Crystal & Symmetry & Case & Functional & Result \\
\hline
(0 1 0) BiRbO₂ surface & C2/c, #15 & - & r2SCAN & ionization potential 3.84 eV \\
(0 0 1) Zn₇Cu₁₁Pd₂ surface & P4/mmm, #123 & a different cut & r2SCAN & work function 4.20 eV \\
C₁₂H₁₁BNF₃ & P1, #1 & - & r²SCAN+D4 & bulk modulus 9 GPa \\
BeCaGe & P4/nmm, #129 & - & r2SCAN & highest zone-centre line's slope with pressure 6.80 cm⁻¹ per GPa; highest zone-centre line's Grüneisen parameter 0.85; highest Raman-active line's slope with pressure 6.77 cm⁻¹ per GPa; least Grüneisen parameter of a zone-centre line above 50 cm⁻¹ 0.85; bulk modulus under hydrostatic pressure 60 GPa; highest vibration at Γ, without the longitudinal shift 481 cm⁻¹ \\